Computed values

rutile SnO2 (space group P42/mnm), N on O's site next to Zn on Sn's site, charge +3 / r2SCAN meta-GGA (remark: such values missed their lab check, which had only other elements) / initial-state ΔBE(Sn 3d) vs. defect-free crystal (single atom at r = 3.0 Å from defect center) 1.28 eV / initial-state ΔBE(Sn 3d) vs. defect-free crystal (single atom at r = 3.5 Å from defect center) 1.36 eV / initial-state ΔBE(Sn 3d) vs. defect-free crystal (single atom at r = 3.7 Å from defect center) 1.31 eV / initial-state ΔBE(Sn 3d) vs. defect-free crystal (single atom at r = 3.8 Å from defect center) 1.29 eV